1. tetragonal Ga3MgEu (space group I-4m2): r2SCAN meta-GGA electrons per atom (filled shells, Ga 4p) 2.4, band centre from the Fermi level (filled shells, Ga 4p) -2.87 eV